Simulation summary

glassy InGaZnO4, Zn atom (neighbours O at 1.92, 1.93 and 2.02 Å; H at 1.87 Å; nearest metal Ga at 2.93 Å; 1.87 Å from the defect) at an O vacancy holding one H (charge +1; as H on metal; the missing O was bonded to 2 In and 2 Zn; nearest metals Zn at 1.9 Å, In at 2.0 Å, In at 2.4 Å, Zn at 2.5 Å and Zn at 3.8 Å) / HSE06 ΔSCF on r2SCAN geometries (remark: not checked against measurements; a learned potential made the glass; without the cell's charged background, about 0.2 eV higher per unit of positive charge) / Zn 2p core-level binding energy shift relative to the Zn average in the defect-free film 0.18 eV